With LDA, we obtain for HgMg3S4 [P3m1, #156] a calculated Eg (direct) of 1.074 eV.

Calculations on HfTi2N3 [P-3m1, #164] with r2SCAN+rVV10 yield a DOS near EF (about ±0.2 eV) of 0.342 states/eV per atom.

With MACE-MPA-0 (machine-learned potential), we obtain for LiNbSe3 [R-3c, #167] a heat of formation of -0.68 eV atom⁻¹.

With MACE-MPA-0 (machine-learned potential), we obtain for Na2SnO3 [Cmcm] (remark: without LO-TO splitting) a highest optical phonon frequency at Γ of 642 cm⁻¹.